First-principles data

compound; space group; case; functional; remark; result
baddeleyite (ZrO2); -; Nb_Zr-C_O associate, charge -2, spin 1/2, on the O site with 4 Zr at a mean 2.21 Å, about C1 symmetry, nucleus: Nb with 1 C at 2.02 Å and 6 O at 2.10 to 2.33 Å, part of the defect and with the most spin; PBEsol on HSE06 geometries; -; Voronoi spin population of the atom 0.540 electrons
Si-I; -; Sn_Si-Au_Si associate, charge +1, spin 1, about C3v symmetry, nucleus: Si with 4 Si at 2.34 to 2.36 Å, 3.91 Å from the atom with the most spin, mean of 6 alike; hybrid DFT (HSE06); the ground state is unsure; "Voronoi spin population of the atom 0.036 electrons; s-projected spin magnetization within the atom's PAW sphere 0.001 electrons; p-orbital spin population in the atom's PAW sphere 0.011 electrons; d-orbital spin population in the atom's PAW sphere 0.004 electrons"
HfO2; Pca21; F_O-F_O associate, charge +1, spin 1/2, on the O site with 3 Hf at a mean 2.10 Å and the O site with 3 Hf at a mean 2.10 Å, about C1 symmetry, nucleus: Hf with 7 O at 2.04 to 2.27 Å, 5.8 Å from the atom with the most spin; r2SCAN on HSE06 geometries; "this charge is never the stable one; the electron may be partly the host's own"; Voronoi spin population of the atom 0.004 electrons
HfSiO4; I41/amd; point defect Bi_Hf, charge 0, spin 1/2, about D2d symmetry, nucleus: Si with 4 O at 1.62 to 1.63 Å, 3.67 Å from the atom with the most spin, mean of 4 alike; DD-PBE0 on HSE06 geometries; -; Voronoi spin population of the atom 0.003 electrons
alpha-Al2O3; -; Cu_i-La_Al associate, charge +3, spin 1, about C1 symmetry, nucleus: Cu with 6 O at 1.87 to 1.93 Å and 1 Al at 2.27 Å, part of the defect and with the most spin; hybrid DFT (HSE06); -; "Voronoi spin population of the atom 1.002 electrons; s-projected spin magnetization within the atom's PAW sphere -0.010 electrons; p-orbital spin population in the atom's PAW sphere -0.018 electrons; d-orbital spin population in the atom's PAW sphere 1.028 electrons"
diamond-cubic Ge; Fd-3m; V_Ge-Sb_Ge associate, at the measured lattice, charge 0, spin 1/2, about Cs symmetry, nucleus: Ge with 3 Ge at 2.47 Å, with the most spin; PBEsol on HSE06 geometries; another electronic state than HSE06's; Voronoi spin population of the atom 0.019 electrons
4H-SiC; P63mc; point defect Nb_Si, 4H polytype, charge 0, spin 1/2, on the quasi-cubic site of Si, about C1 symmetry, nucleus: Si with 4 C at 1.86 to 1.91 Å, 3.02 Å from the atom with the most spin; DD-PBE0 on HSE06 geometries; not fully relaxed; Voronoi spin population of the atom 0.014 electrons
low quartz (SiO2); -; S_O-Ga_Si associate, charge +2, spin 1/2, about C1 symmetry, nucleus: S with 1 O at 1.58 Å and 1 Si at 2.35 Å, part of the defect and with the most spin; hybrid DFT (HSE06); -; "Voronoi spin population of the atom 0.716 electrons; s-projected spin magnetization within the atom's PAW sphere 0.019 electrons; p-orbital spin population in the atom's PAW sphere 0.463 electrons; d-orbital spin population in the atom's PAW sphere 0.007 electrons"
cubic Y2O3; Ia-3; Al on Y's site next to Al on Y's site, charge +1, spin 1/2, on the Y site with 6 O at a mean 2.28 Å and the Y site with 6 O at a mean 2.28 Å, about C1 symmetry, nucleus: Y with 6 O at 2.21 to 2.50 Å, 2.5 Å from the atom with the most spin, mean of 2 alike; hybrid DFT (HSE06); a lower, rearranged state exists; "Voronoi spin population of the atom -0.005 electrons; s-projected spin magnetization within the atom's PAW sphere -0.001 electrons; p-orbital spin population in the atom's PAW sphere -0.004 electrons; d-orbital spin population in the atom's PAW sphere -0.004 electrons"
zinc-blende SiGe; -; point defect W_Si, an ordered alloy, charge 0, spin 1, about Td symmetry, nucleus: Ge with 3 Si at 2.40 Å and 1 W at 2.49 Å, 2.49 Å from the atom with the most spin, mean of 4 alike; r2SCAN on HSE06 geometries; -; Voronoi spin population of the atom 0.006 electrons
anatase (TiO2); -; point defect Ni_Ti, charge +2, spin 1, about C2 symmetry, nucleus: Ti with 6 O at 1.87 to 2.37 Å, 2.37 Å from the atom with the most spin, mean of 2 alike; PBEsol on HSE06 geometries; a lower, rearranged state exists; Voronoi spin population of the atom -0.008 electrons
wurtzite AlN; P63mc; Sc on Al's site next to a vacancy of N, charge +2, spin 1/2, about Cs symmetry, nucleus: Sc with 3 N at 2.01 to 2.06 Å, part of the defect and with the most spin; hybrid DFT (HSE06); -; "Voronoi spin population of the atom 0.243 electrons; s-projected spin magnetization within the atom's PAW sphere 0.016 electrons; p-orbital spin population in the atom's PAW sphere 0.025 electrons; d-orbital spin population in the atom's PAW sphere 0.072 electrons"
zinc-blende GaP; -; V_Ga-Si_Ga associate, charge +1, spin 3/2, about Cs symmetry, nucleus: P with 1 Si at 2.26 Å and 2 Ga at 2.40 Å, 3.87 Å from the atom with the most spin; hybrid DFT (HSE06); the ground state is unsure; "Voronoi spin population of the atom 0.252 electrons; s-projected spin magnetization within the atom's PAW sphere 0.027 electrons; p-orbital spin population in the atom's PAW sphere 0.133 electrons; d-orbital spin population in the atom's PAW sphere 0.001 electrons"
tetragonal rutile SnO2; -; point defect Cd_Sn, charge +1, spin 3/2, about C1 symmetry, nucleus: Sn with 6 O at 1.99 to 2.12 Å, 2.12 Å from the atom with the most spin; DD-PBE0 on HSE06 geometries; -; Voronoi spin population of the atom -0.006 electrons
β-Si3N4; P63/m; C on N's site next to Si on N's site, charge -1, spin 1/2, on the N site with 3 Si at a mean 1.73 Å and the N site with 3 Si at a mean 1.73 Å, about C1 symmetry, nucleus: Si with 4 N at 1.69 to 1.74 Å, 3.05 Å from the atom with the most spin; hybrid DFT (HSE06); this charge is never the stable one; "Voronoi spin population of the atom 0.011 electrons; s-projected spin magnetization within the atom's PAW sphere 0.005 electrons; p-orbital spin population in the atom's PAW sphere 0.006 electrons"
zinc-blende GaAs; -; V_Ga-Sn_Ga associate, charge -1, spin 1/2, about C1 symmetry, nucleus: As with 4 Ga at 2.45 to 2.48 Å, 4.07 Å from the atom with the most spin, the lower in isotropic coupling's size of 2 such; r2SCAN on HSE06 geometries; "probably depends on the cell's size; sensitive to the k-mesh"; Voronoi spin population of the atom 0.037 electrons
wurtzite GaN; P63mc; Fe on Ga's site next to Ge on Ga's site, charge 0, spin 2, about C1 symmetry, nucleus: Ga with 4 N at 1.94 to 1.95 Å, 3.22 Å from the atom with the most spin; hybrid DFT (HSE06); -; "Voronoi spin population of the atom 0.006 electrons; s-projected spin magnetization within the atom's PAW sphere 0.001 electrons; p-orbital spin population in the atom's PAW sphere 0.001 electrons; d-orbital spin population in the atom's PAW sphere 0.002 electrons"
HfZrO4; Pc; H_i-La_Hf associate, polar orthorhombic phase, Hf and Zr in alternate (001) planes, charge -1, spin 1/2, about C1 symmetry, nucleus: Hf with 7 O at 2.07 to 2.20 Å, 3.39 Å from the atom with the most spin; PBEsol on HSE06 geometries; this charge is never the stable one; Voronoi spin population of the atom 0.051 electrons
tetragonal GeO2; -; point defect Ni_Ge, charge -1, spin 1/2, about D2h symmetry, nucleus: Ni with 6 O at 1.88 to 2.00 Å, part of the defect and with the most spin; DD-PBE0 on HSE06 geometries; -; Voronoi spin population of the atom 0.900 electrons
A-La2O3; -; V_O-Hf_La associate, charge -3, spin 1, on the O site with 4 La at a mean 2.39 Å, about Cs symmetry, nucleus: Hf with 3 O at 2.04 Å, part of the defect, 3.44 Å from the atom with the most spin; hybrid DFT (HSE06); the ground state is unsure; "Voronoi spin population of the atom 0.104 electrons; s-projected spin magnetization within the atom's PAW sphere -0.004 electrons; p-orbital spin population in the atom's PAW sphere 0.004 electrons; d-orbital spin population in the atom's PAW sphere 0.046 electrons"
C; Fd-3m; point defect Zr_C, charge +1, spin 1/2, about Cs symmetry, nucleus: C with 4 C at 1.51 to 1.54 Å, 3.61 Å from the atom with the most spin, mean of 2 alike; r2SCAN on HSE06 geometries; -; Voronoi spin population of the atom 0.010 electrons